DFT results

DFT-r2SCAN predicts that Al diffusion along the coincidence interface of Cu(001) with TiN(001) (matched at 13:9 surface cells, rotated by 33.7°, TiN strained by 1.5% and 1.5%) (remark: this method missed its lab check; an idealized interface) has a substitutional aluminum energy relative to the most stable aluminum state there of 0.00 eV, a relative energy of the substitutional Al–vacancy pair on Cu sites, referenced to the most stable Al state there of 0.31 eV and a ΔE of the Al interstitial or interstitialcy vs. the most stable Al configuration there of 0.47 eV.